With r2SCAN on HSE06 geometries, we obtain for an Al-on-Si substitution paired with a B-on-C substitution (AlSi–BC) in 3C-carborundum [F-43m, No. 216] (3C polytype, charge -1, spin 1/2, about C3v symmetry, nucleus: C with 3 Si at 1.85 to 1.86 Å and 1 Al at 1.96 Å, 3.29 Å from the atom with the most spin, mean of 3 alike) (remark: in a test radical the isotropic part was over 25% off the all-electron value) a carbon-13 contact hyperfine coupling of 14.7 MHz and a b(¹³C) (where A∥ = a + 2b) of 4.21 MHz.
With HSE06, we obtain for Fe at a substitutional site (FeC) in cubic diamond (carbon) (charge -1, spin 1/2, about C3v symmetry, nucleus: C with 4 C at 1.52 to 1.55 Å, 3.97 Å from the atom with the most spin, mean of 3 alike) a carbon-13 contact hyperfine coupling of 10.5 MHz, a b(¹³C) (where A∥ = a + 2b) of 1.00 MHz, a Voronoi spin population of the atom of 0.007 electrons, a s-orbital spin population in the atom's PAW sphere of 0.001 electrons and a l = 1 component of the spin population in the atom's PAW sphere of 0.004 electrons.